Simulation summary

Crystal  System  Functional  Remark  TS energy vs. isolated neutral passivated site + H2S(g) [eV]
silicon dangling bond backed by one germanium, one oxygen and one silicon atom near the interface of HfO2/SiO2 on Si0.75Ge0.25(001) strained to the silicon lattice  0.6 Å into the Si0.75Ge0.25 from interface 1, the upper (001) face of Si0.75Ge0.25 against SiO2, total charge 0, reaction: Si-H + H2S → Si-SH + H2  HISS  one path at one site in one model; an end point may not be fully relaxed; not checked against measurements  2.88